Calculated properties

Calculations on an O atom (bonded to 2 Si at 1.60 to 1.61 Å with an angle of 151°; 5.5 Å from the defect's centre; 3.6 Å into the amorphous SiO2 from the interface) at interstitial O (charge 0; 6.2 Å into the amorphous SiO2 from the interface) in a stack of o-HfO$_2$(100) on a-SiO$_2$ with HSE06 ΔSCF (remark: atoms' shifts narrowly missed their lab check; one small model of the interface; includes this model's interface dipole) yield a core-level O 1s binding-energy shift (relative to the mean line inside the orthorhombic HfO2 without the defect) of 1.90 eV.

Calculations on an O atom (bonded to Ti of the surface) of adsorbed atomic O on bare TiN(100) (coverage 0.86 per nm²) with RPBE ΔSCF on r2SCAN+rVV10 geometries (remark: not checked against measurements; a bond of the surface opens) yield a ΔE$_B$(O 1s) relative to O bound to 2 H in H$_2$O(g), with the adsorbate-free work function φ added to the Fermi-referenced E$_B$ of -8.29 eV.

With r2SCAN ΔSCF, we obtain for a Cu atom occupying a Zr lattice site (Cu$_{Zr}$) in monoclinic ZrO$_2$ (charge -3, atom: O with 3 Zr at 2.05 to 2.17 Å, 3.1 Å from the defect) (remark: such values missed their lab check) an oxygen 1s core-electron binding energy minus its value at the same site in the defect-free lattice of -1.21 eV, an O 1s core-level binding energy shift relative to the average over O sites in the perfect crystal of -0.98 eV, an initial-state term of ΔE$_B$(O 1s) (defective minus perfect crystal, same site) of -1.14 eV and a final-state contribution to the O 1s core-level shift relative to the same site in the perfect crystal of -0.07 eV.

With PBEsol ΔSCF on r2SCAN geometries, we obtain for a Rh atom occupying a Hf lattice site (Rh$_{Hf}$) in HfZrO$_4$ (space group Pc) (polar orthorhombic phase, Hf and Zr in alternate (001) planes, charge -1, atom: O with 1 Rh at 1.99 Å and 2 Zr at 2.02 to 2.16 Å, 2.0 Å from the defect) (remark: such values missed their lab check) an oxygen 1s core-electron binding energy minus its value at the same site in the defect-free lattice of 0.13 eV and an O 1s core-level binding energy shift relative to the average over O sites in the perfect crystal of -0.10 eV.